PBEsol predicts that cubic Ba6SnO8 (barium tin oxide) (Fm-3m, #225) ((001) biaxial strain, ε = -3%) has a mean in-plane stress σ∥ (positive = tensile) of -5.553 GPa.

MS-PBEl gives orthorhombic InSb (indium antimonide) (Cmcm, #63) ((100) biaxial strain, ε = -1%) a mean in-plane stress σ∥ (positive = tensile) of -0.855 GPa.

PBEsol gives D019 Fe3Ga (P63/mmc) (+1.5% biaxial strain in the (0001) plane) a mean in-plane stress σ∥ (positive = tensile) of 5.165 GPa.

SCAN+rVV10 gives Ti3AlN (Pm-3m) (+3% biaxial strain in the (111) plane) a mean in-plane stress σ∥ (positive = tensile) of 6.863 GPa.

MACE-MPA-0 (machine-learned potential) gives rhombohedral Sc2Al3BN6 (R3, #146) ((0001) biaxial strain, ε = +2%) a mean in-plane stress σ∥ (positive = tensile) of 4.263 GPa.

rMS-RPBEl gives tetragonal CaPdBN (P4/nmm, #129) ((110) biaxial strain, ε = +2%) a mean in-plane stress σ∥ (positive = tensile) of 5.138 GPa.

PBEsol predicts that orthorhombic intermetallic RhCo2Ni (Pmm2, #25) ((001) biaxial strain, ε = -0.75%) has a mean in-plane stress σ∥ (positive = tensile) of -3.361 GPa.

PBEsol predicts that Sc6WO12 (R-3) (+2.4% biaxial strain in the (0001) plane, other dimensions held) has a mean in-plane stress σ∥ (positive = tensile) of 8.402 GPa.

SOGGA gives orthorhombic ordered In0.8Ga0.2As0.2Sb0.8 (Imm2, #44) ((001) biaxial strain, ε = +0.8%) a mean in-plane stress σ∥ (positive = tensile) of 0.467 GPa.

r2SCAN predicts that orthorhombic Ba4Mg4AsP3O2 (Amm2, #38) ((010) biaxial strain, ε = -4.5%) has a mean in-plane stress σ∥ (positive = tensile) of -7.468 GPa.

PBEsol predicts that rhombohedral CsCrTe2 (cesium chromium telluride) (R3m, #160) ((0001) biaxial strain, ε = -0.5%) has a mean in-plane stress σ∥ (positive = tensile) of -0.362 GPa.

r2SCAN predicts that hexagonal intermetallic Y3Pd2In3 (P-62m, #189) ((0001) biaxial strain, ε = -2.4%) has a mean in-plane stress σ∥ (positive = tensile) of -2.363 GPa.